{"formula": "trigonal NaLiSO4", "xc": "r²SCAN", "Pugh's ductility index (B/G)": 1.75, "longitudinal speed of sound [km s⁻¹]": 5.54, "transverse sound velocity [km s⁻¹]": 3.16, "Debye velocity [km s⁻¹]": 3.51, "Debye temperature (ΘD) [K]": 460, "κ_min [W/m-K]": 1.3}
{"formula": "Pb1 Yb2", "sg": "P63/mmc", "xc": "r²SCAN", "remark": "metallic, and in good metals electrons carry most of the heat", "Pugh's ductility index (B/G)": 1.59, "longitudinal speed of sound [km s⁻¹]": 2.68, "transverse sound velocity [km s⁻¹]": 1.57, "Debye velocity [km s⁻¹]": 1.74, "Debye temperature (ΘD) [K]": 168, "κ_min [W/m-K]": 0.34}
{"formula": "Sc5PdZn4", "sg": "P4/mmm", "xc": "r²SCAN", "remark": "metallic, and in good metals electrons carry most of the heat", "Pugh's ductility index (B/G)": 1.82, "longitudinal speed of sound [km s⁻¹]": 5.34, "transverse sound velocity [km s⁻¹]": 3.01, "Debye velocity [km s⁻¹]": 3.35, "Debye temperature (ΘD) [K]": 378, "κ_min [W/m-K]": 0.91}
{"formula": "Ag4 In1 P10", "sg": "R3m", "xc": "r²SCAN", "remark": "metallic, and in good metals electrons carry most of the heat", "Pugh's ductility index (B/G)": 2.46, "longitudinal speed of sound [km s⁻¹]": 4.73, "transverse sound velocity [km s⁻¹]": 2.43, "Debye velocity [km s⁻¹]": 2.72, "Debye temperature (ΘD) [K]": 297, "κ_min [W/m-K]": 0.72}